Calculated properties

## Ti2InN in R3m
DFT-PBEsol results
remark: without LO-TO splitting
ω_max(Γ): 593 cm^-1

## In5Ga2AsSb6 in R3m
PET-OMAD-S (machine-learned potential) results
ΔEf: -0.09 eV/atom

## NaPtPS2O2 in Ima2
WC results
atomic volume: 21.0 Å³ per atom

## Sr2SF2 in P-3m1
GLLB-SC results
electron band mass: 0.75 m_e

## Ti4In2CO in P-3m1
PET-OMat-S (machine-learned potential) results
polycrystalline shear modulus in the Voigt-Reuss-Hill approximation: 67.55 GPa
VRH Young's modulus: 170.2 GPa
elastic modulus C11: 193.2 GPa
elastic modulus C12: 58.21 GPa
elastic modulus C13: 87.40 GPa
elastic modulus C33: 218.9 GPa

## α-TiCu4
DFT-r2SCAN results
ρ0λ along c: 12.46 10⁻¹⁶ Ω m²

## Ta2Au3 in P4/nmm
BEEF-vdW results
atomic volume: 18.0 Å³ per atom

## FeAlGa in Fdd2
DFT-HSE06 results
hole eff. mass (directional harmonic avg.): 0.241 m_e
mixing energy relative to FeAl2 and FeGa2 in the Fddd structure: -25.73 meV per atom

## MgBeSbH in P3m1
MACE-MPA-0 (machine-learned potential) results
bulk modulus B: 54 GPa

## BaSrTe2 in P4/mmm, under an applied pressure of 2 GPa
DFT-PBEsol results
frequency of the lowest Γ-point optical mode (negative values denote imaginary frequencies): 41.06 cm^-1
orientationally averaged electronic relative permittivity εr,∞: 6.545
lattice thermal conductivity (κxx + κyy + κzz)/3 at room temperature: 8.167 W m-1 K-1
κL (⊥ c, 300 K): 8.553 W m-1 K-1
κph ∥ c at room temperature: 7.394 W m-1 K-1
orientation-averaged phonon thermal conductivity at room temperature for isotopically pure material: 8.339 W m-1 K-1

## Hf3C2N in I4/mmm
DFT-r2SCAN results
remark: doubtful: two programs disagree under PBEsol
ΔEf: -1.45 eV/atom

## PtAsO2F6 in Cmmm
HSE06+D3(BJ) results
remark: doubtful
calculated band gap: 1.11 eV